crystal	theory	shortest bond from adsorbate C to surface Al [Å]	longest C-H bond length within the adsorbate [Å]	C-C bond length within the adsorbate [Å]
adsorbed C2H5 on the Al/Cu-terminated (001) facet of the η2 phase of CuAl (lattice parameters a > c > b)	rev-vdW-DF2	2.01	1.11	1.52